Formula, Space group, System, Method, Result
SrB2O3F2, "P31m, #157", -, HSE06, theoretical smallest direct gap 9.00 eV; mass density 4.05 g/cm³; energy above the convex hull of competing phases 44 meV atom⁻¹
HfMn2, "P6_3/mmc, #194", element: H, r2SCAN, avg. E_bind of H inserted into the host 0.21 eV
BeInAlTe4, "I-4, #82", -, HSEsol, E_f -0.49 eV per atom
hollandite-type RbRu4O8, -, -, r2SCAN+rVV10, volume 11.9 Å³ per atom